Computed values

r2SCAN+U predicts that MgMnO3 (space group R-3) has a percent change of axes for 1 percent of volume (a) of 0.29 and a percent change of axes for 1 percent of volume (c) of 0.41.
r²SCAN gives orthorhombic inverse perovskite Ca$_{3}$SiO (space group Pnma, orthorhombic) a percent change of axes for 1 percent of volume (a) of 0.33, a percent change of axes for 1 percent of volume (b) of 0.35 and a percent change of axes for 1 percent of volume (c) of 0.32.